Crystal & Case & Method & Remark & Result \\
\hline
Cl-covered Ge(001)-2×1 & reaction SiH2(g) + Cl* → SiH2Cl* (insertion in a surface bond) at a surface Ge atom, 2.56 nm² cell & r²SCAN+rVV10 & a structure isn't fully relaxed; other bonds change too & zero-point correction to the transition-state energy (relative to the separated reactants) 0.14 eV; zero-point correction to the reaction energy (from the separated reactants to the product) 0.18 eV \\
amorphous Si2N2O with 1.7 NH2, 3.4 OH and 3.4 NH per nm² & etch step (*N)(*O)2SiF + HF(g) + NH3(g) → (*N)(*O)SiF2 + *OH + NH3(g) (HF breaking the Si-O back bond, with NH3 as the proton's relay), at the Si that starts bonded to F at 1.59, O at 1.62, O at 1.62 and N at 1.70 Å, whose 1.62 Å bond breaks, 1.18 nm² cell & r²SCAN+rVV10 & one patch of a glass that a learned potential made; one site of one small amorphous model; the saddle covers only a later part of the step; the surface is metastable, as it has a lower form & zero-point correction to the transition-state energy (relative to the separated reactants) 0.19 eV \\